First-principles data

Q: What does r²SCAN give for Te-site Cl neighboring Te-site As in cubic CdTe (defect charge of 0) (remark: such values missed their lab check, which had only other elements)?
A: The initial-state Cd 3d binding-energy shift from the perfect crystal (one atom 2.0 Å from the defect's centre) is -0.05 eV, the initial-state Cd 3d binding-energy shift from the perfect crystal (mean over 2 atoms 3.5 Å from the defect's centre) is -0.29 eV, the initial-state Cd 3d binding-energy shift from the perfect crystal (mean over 2 atoms 3.6 Å from the defect's centre) is 0.18 eV, the initial-state Te 3d binding-energy shift from the perfect crystal (mean over 2 atoms 3.8 Å from the defect's centre) is 0.01 eV, the initial-state Cd 3d binding-energy shift from the perfect crystal (one atom 4.9 Å from the defect's centre, the lower in value of 2 sorts there) is -0.33 eV and the initial-state Cd 3d binding-energy shift from the perfect crystal (one atom 4.9 Å from the defect's centre, the higher in value of 2 sorts there) is 0.22 eV.